CdSiCS (P3m1), -1.5% [0001] uniaxial strain; GW (G0W0@PBEsol); calculated lowest direct band-gap energy E_dir 2.113 eV